Calculated properties

Cd$_{6}$STe$_{5}$ [P-3m1, trigonal] | r2SCAN+rVV10+SOC | energy of formation: -0.4 eV/atom
RbAsTe$_{2}$ [R3m, rhombohedral] | DFT (PBEsol) | energy of formation: -0.4 eV/atom
ordered CaZn$_{2}$STe$_{0.5}$Se$_{1.5}$ [C2, monoclinic] | SevenNet-l3i5+D3(BJ) (machine-learned potential) | energy of formation: -1.0 eV/atom
MgCaNi$_{2}$P$_{2}$ [P-3m1, trigonal] | HSE06 hybrid DFT | energy of formation: -0.8 eV/atom
Ti5Pd [P4/mmm] | DFT (PBEsol) | energy of formation: -0.2 eV/atom
SrLaAsS [R3m, rhombohedral] | r2SCAN+D3(BJ)-ATM | energy of formation: -2.1 eV/atom
Ca4PBr5 [C2/m] | r2SCAN meta-GGA | energy of formation: -2.2 eV/atom
Au$_{7}$Co [Fm-3m, cubic] | SCAN+rVV10 (remark: not the ground state) | energy of formation: 0.0 eV/atom
Cd$_{3}$HgZn$_{2}$Te$_{6}$ [Cm, monoclinic] | PBEsol+D3(BJ) (remark: doubtful: it includes the strain energy of another functional's geometry) | energy of formation: -0.2 eV/atom
YGe$_{3}$ [Pm-3m, cubic] | PET-OMAD-S (machine-learned potential) | energy of formation: -0.5 eV/atom
Mg$_{7}$Sn [Fm-3m, cubic] | DFT-LDA | energy of formation: -0.1 eV/atom
Al$_{3}$GaN$_{2}$AsSb [Pmm2, orthorhombic] | r2SCAN meta-GGA | energy of formation: -0.5 eV/atom